First-principles data

According to MS0, orthorhombic MgSiN2 (+1.6% biaxial strain in the (001) plane, other dimensions held) has a strain energy Es of 7.093 meV per atom and a mean biaxial stress (tension positive) of 7.169 GPa. At the DFT-r2SCAN level, tetragonal BaScGeF (P4/nmm, No. 129) (+1% biaxial strain in the (110) plane) shows a strain energy Es of 1.301 meV per atom and a mean biaxial stress (tension positive) of 0.809 GPa. At the PET-MAD-S 1.6 (machine-learned potential) level, orthorhombic MoP2 (Cmc2_1, No. 36) (-2% biaxial strain in the (100) plane) shows a strain energy Es of 13.41 meV per atom and a mean biaxial stress (tension positive) of -7.763 GPa. At the MACE-MPA-0 (machine-learned potential) level, monoclinic Rb2Li2ThO4 (C2/m, No. 12) (+2.25% biaxial strain in the (010) plane) shows a strain energy Es of 5.720 meV per atom and a mean biaxial stress (tension positive) of 2.278 GPa. At the DFT-PBEsol level, trigonal NaHf2N3 (P-3m1, No. 164) (+1% biaxial strain in the (0001) plane) shows a strain energy Es of 3.425 meV per atom and a mean biaxial stress (tension positive) of 4.641 GPa. According to DFT-PBEsol, SrCu2O2 (I41/amd) (+2% uniaxial strain along [001]) has a strain energy Es of 2.384 meV per atom and an axial stress under uniaxial loading (tensile positive) of 2.645 GPa. At the PET-OMat-S+D3(BJ) (machine-learned potential) level, NaBO2 (Cmc21) (-3% uniaxial strain along [010]) (remark: doubtful: it relaxed to a cell whose proportions differ from the given one's by over 8%) shows a strain energy Es of 1.992 meV per atom and an axial stress under uniaxial loading (tensile positive) of -1.433 GPa. At the vdW-DF2 level, monoclinic CaV2O6 (C2/m, No. 12) (-1% uniaxial strain along [001]) shows a strain energy Es of 0.321 meV per atom and an axial stress under uniaxial loading (tensile positive) of -0.599 GPa. According to DFT-PBEsol, trigonal ordered In0.5Ga0.5As0.75Sb0.25 (P3m1, No. 156) (-1% biaxial strain in the (0001) plane) has a strain energy Es of 2.004 meV per atom and a mean biaxial stress (tension positive) of -1.214 GPa. At the DFT-PBEsol level, ScAl3N4 (P3m1) (+1% biaxial strain in the (0001) plane) shows a strain energy Es of 2.256 meV per atom and a mean biaxial stress (tension positive) of 3.237 GPa. At the PET-MAD-S 1.6 (machine-learned potential) level, rhombohedral ordered CaS0.5Se0.5 (R-3m, No. 166) (+0.75% uniaxial strain along [0001]) shows a strain energy Es of 0.329 meV per atom and an axial stress under uniaxial loading (tensile positive) of 0.580 GPa. According to PBEsol+D3, cubic ZnO2 (+0.5% biaxial strain in the (110) plane) has a strain energy Es of 0.458 meV per atom and a mean biaxial stress (tension positive) of 1.534 GPa.